DFT results

[DD-PBE0 on HSE06 geometries] B4 OZn, zinc-site technetium, charge +2, spin 1/2, about Cs symmetry (remark: the ground state is unsure): N↑ − N↓ summed over all O atoms = 0.17 electrons, N↑ − N↓ summed over all Tc atoms = 0.81 electrons, N↑ − N↓ summed over all Zn atoms = 0.02 electrons
[DD-PBE0 on HSE06 geometries] m-O₂Zr, zirconium-site rhodium, charge +1, spin 1, about C1 symmetry: N↑ − N↓ summed over all O atoms = 0.88 electrons, N↑ − N↓ summed over all Rh atoms = 1.12 electrons, N↑ − N↓ summed over all Zr atoms = 0.00 electrons
[HSE06 hybrid DFT] rutile O₂Sn [#136], zinc–zinc defect pair (Zn_{Sn}–Zn_{Sn}), charge -3, spin 1/2, about Cs symmetry: N↑ − N↓ summed over all O atoms = 1.01 electrons, N↑ − N↓ summed over all Sn atoms = -0.01 electrons, N↑ − N↓ summed over all Zn atoms = 0.00 electrons
[r2SCAN on HSE06 geometries] alpha-quartz O₂Si, tin–phosphorus defect pair (Sn_{Si}–P_{Si}), charge 0, spin 1/2, about C1 symmetry: N↑ − N↓ summed over all O atoms = 0.51 electrons, N↑ − N↓ summed over all P atoms = 0.01 electrons, N↑ − N↓ summed over all Si atoms = 0.01 electrons, N↑ − N↓ summed over all Sn atoms = 0.47 electrons